Computed values

CsHNb2O5 [I4_1md] by r2SCAN => magnetization M 0.00 μB per atom